Q: What does r2SCAN meta-GGA give for BaCaMg2Si2 (P-3m1)?
A: The mean Bader charge (Ba) is 1.24 e, the mean Bader charge (Ca) is 1.28 e, the mean Bader charge (Mg) is 1.43 e and the mean Bader charge (Si) is -2.69 e.

Task: estimate the r2SCAN meta-GGA result for rhombohedral ZrTi2Fe9 (R-3m).
Answer: mean Bader charge (Zr) 1.60 e, mean Bader charge (Ti) 1.28 e and mean Bader charge (Fe) -0.46 e

Q: What does r2SCAN meta-GGA give for tetragonal UPdSb2 (P4/nmm)?
A: The mean Bader charge (U) is 1.52 e, the mean Bader charge (Pd) is -0.57 e and the mean Bader charge (Sb) is -0.48 e.

Q: What does r2SCAN meta-GGA give for orthorhombic Ru5PdGa6 (Immm)?
A: The mean Bader charge (Ru) is -0.59 e, the mean Bader charge (Pd) is -0.53 e and the mean Bader charge (Ga) is 0.58 e.